Calculations on ordered Hf0.5Zr0.5N (space group P-6m2, #187) (P-6m2 chemical order, 25% hetero-pairs) with GGA-PBEsol yield a density of states within about 0.4 eV of the Fermi level of 0.256 states/eV per atom.
With WC, we obtain for Ta2NbC3 (space group P-6m2, #187) (-1% uniaxial deformation along [0001]) a density of states within about 0.4 eV of the Fermi level of 0.435 states/eV per atom.
Calculations on In2Al4N5P (space group P3m1, #156) with DFT-LDA yield a density of states within about 0.4 eV of the Fermi level of 0.045 states/eV per atom.
Calculations on HfMoCo2Si2 (space group Pmc21) (+0.75% biaxial strain in the (001) plane) with GGA-PBE yield a density of states within about 0.4 eV of the Fermi level of 0.596 states/eV per atom, an energy relative to the unstrained cell of 1.717 meV/atom and a mean in-plane stress, positive in tension of 2.728 GPa.
Calculations on Ta5TiC6 (space group Cmmm, #65) with RPBE (remark: doubtful) yield a density of states within about 0.4 eV of the Fermi level of 0.311 states/eV per atom.
With SCAN, we obtain for In4Al2N3Sb3 (space group Cm) (remark: doubtful) a density of states within about 0.4 eV of the Fermi level of 0.226 states/eV per atom.
With PBE+D3(BJ), we obtain for Hf3TiTe8 (space group P2/m) (+1.5% biaxial strain in the (001) plane) a density of states within about 0.4 eV of the Fermi level of 0.327 states/eV per atom, an energy relative to the unstrained cell of 3.463 meV/atom and a mean in-plane stress, positive in tension of 1.343 GPa.
With r2SCAN meta-GGA, we obtain for LuBa2Cu3O6 (space group P4/mmm, #123) (ε = +2.4% along [001], all other strain components zero) (remark: doubtful) a density of states within about 0.4 eV of the Fermi level of 0.234 states/eV per atom.
With TPSS, we obtain for In3Ga3N4Sb2 (space group P3m1) a density of states within about 0.4 eV of the Fermi level of 0.248 states/eV per atom.
Calculations on PbSi6C4Ge3 (space group R3m, #160) with DFT-LDA yield a density of states within about 0.4 eV of the Fermi level of 0.238 states/eV per atom.
Calculations on TaNb2C3 (space group C2/m) (C2/m order with 50% unlike pairs) with r2SCAN meta-GGA yield a density of states within about 0.4 eV of the Fermi level of 0.396 states/eV per atom and an energy relative to the C2/m order with 44% unlike pairs of -0.325 meV/atom.
Calculations on RuNiAl2 (space group P4mm, #99) with RPBE yield a density of states within about 0.4 eV of the Fermi level of 0.472 states/eV per atom.
With DFT-LDA, we obtain for CuMgS2 (space group P-6m2, #187) a density of states within about 0.4 eV of the Fermi level of 0.522 states/eV per atom and a largest spin moment on one atom of 0.000 μB.
Calculations on Ca2Cu6P5 (space group I4/mmm, #139) with GGA-PBE yield a density of states within about 0.4 eV of the Fermi level of 0.208 states/eV per atom.
With DFT-LDA, we obtain for ordered Sn0.75Si0.75Ge0.5C (space group P3m1, #156) a density of states within about 0.4 eV of the Fermi level of 0.294 states/eV per atom.
With DFT-LDA, we obtain for Sr2CaRu3O9 (space group Cmmm) a density of states within about 0.4 eV of the Fermi level of 0.725 states/eV per atom, a spin polarisation near the Fermi level of 2.31 % and a largest spin moment on one atom of 0.728 μB.